First-principles data

r2SCAN+rVV10 gives the reaction H2S(g) → S(surface) + H2(g) on S-covered Nb(110) at a coverage of 9.8 S atoms/nm², starting from the clean surface (0.92 nm² cell) (remark: this method missed its lab check; a rebuilt layer, which a real surface needn't reach) a mean differential reaction energy over the range from zero to this coverage of -2.92 eV.
HSE06//r2SCAN+rVV10 gives the reaction HCl(g) → HCl(surface, split or whole) on initially clean (010) facet of α-phase MoO₃ with HCl adsorbed to a surface density of 1.5 × 10¹⁴ molecules/cm² (1.29 nm² cell) (remark: not checked against measurements; the slab may be too thin) a mean differential reaction energy over the range from zero to this coverage of -0.01 eV and an average reaction energy from 0.8 per nm² to this coverage of -0.04 eV.
HSE06//r2SCAN+rVV10 gives the reaction HCl(g) → HCl(surface, split or whole) on 4H-SiC(0001̄) with one H on each top C atom, after adsorbing 1.0 HCl per nm² (0.98 nm² cell) (remark: r2SCAN+rVV10 missed its lab check on metals; a rebuilt layer, which a real surface needn't reach; on the hexagonally stacked one of this polytype's two terraces) a mean differential reaction energy over the range from zero to this coverage of -0.26 eV.
HSE06//r2SCAN+rVV10 gives the reaction F(g) → F(surface) on F-covered GaAs(110) at a coverage of 17.7 F atoms/nm², starting from the clean surface (1.35 nm² cell) (remark: r2SCAN+rVV10 missed its lab check on metals; a rebuilt layer, which a real surface needn't reach) a mean differential reaction energy over the range from zero to this coverage of -4.03 eV.
RPBE//r2SCAN+rVV10 predicts that the reaction O(surface) + 1/2 S2(g) → S(surface) + 1/2 O2(g) on initially bare α-quartz SiO2(0001), closed by siloxane bridges, after replacing 1.4 O per nm² by S (1.44 nm² cell) (remark: not checked against measurements) has a mean differential reaction energy over the range from zero to this coverage of 3.22 eV.
HSE06//r2SCAN+rVV10 gives the reaction O(surface) + 2 HF(g) → 2 F(surface) + H2O(g) on TiO₂-terminated tetragonal SrTiO₃ (001), bare before modification, with 9.9 O/nm² substituted by 2 F each (1.21 nm² cell) (remark: not checked against measurements; a rebuilt layer, which a real surface needn't reach; the slab may be too thin) a mean differential reaction energy over the range from zero to this coverage of -2.07 eV and an average reaction energy from 7.4 per nm² to this coverage of -1.95 eV.
rev-vdW-DF2//r2SCAN+rVV10 predicts that the reaction S(g) → S(surface) on initially bare Cu(100), after adsorbing 11.8 S per nm² (1.01 nm² cell) (remark: r2SCAN+rVV10 missed its lab check; a rebuilt layer, which a real surface needn't reach) has a mean differential reaction energy over the range from zero to this coverage of -4.12 eV.
RPBE//r2SCAN+rVV10 gives the reaction N(g) → N(surface) on N-covered Ag(111) at a coverage of 1.2 N atoms/nm², starting from the clean surface (0.86 nm² cell) (remark: r2SCAN+rVV10 missed its lab check) a mean differential reaction energy over the range from zero to this coverage of -1.73 eV.
HSE06//r2SCAN+rVV10 predicts that the reaction 1/2 F2(g) → F(surface) on initially unpassivated silicon (111), 2×2 adatom model with rest atoms, after adsorbing 10.4 fluorine atoms per nm² (1.53 nm² cell) (remark: r2SCAN+rVV10 missed its lab check on metals; a rebuilt layer, which a real surface needn't reach) has a mean differential reaction energy over the range from zero to this coverage of -4.61 eV and an average reaction energy from 7.8 per nm² to this coverage of -4.47 eV.
rev-vdW-DF2//r2SCAN+rVV10 gives the reaction O(surface) + H2S(g) → S(surface) + H2O(g) on initially bare rutile TiO2(110), after replacing 5.2 O per nm² by S (1.15 nm² cell) (remark: not checked against measurements; sensitive to the slab's thickness) a mean differential reaction energy over the range from zero to this coverage of 0.63 eV and an average reaction energy from 3.5 per nm² to this coverage of 0.74 eV.
RPBE//r2SCAN+rVV10 predicts that the reaction HBr(g) → Br(surface) + 1/2 H2(g) on Br-covered Rh(100) at a coverage of 13.9 Br atoms/nm², starting from the clean surface (1.15 nm² cell) (remark: r2SCAN+rVV10 missed its lab check; a rebuilt layer, which a real surface needn't reach; its electronic state is in doubt) has a mean differential reaction energy over the range from zero to this coverage of -0.35 eV.
RPBE//r2SCAN+rVV10 gives the reaction 1/2 O2(g) → O(surface) on O-covered RuAl(110) at a coverage of 8.0 O atoms/nm², starting from the clean surface (1.00 nm² cell) (remark: r2SCAN+rVV10 missed its lab check; a rebuilt layer, which a real surface needn't reach; r2SCAN+rVV10's magnetism here may be an artefact) an average reaction energy from 4.0 per nm² to this coverage of -3.09 eV.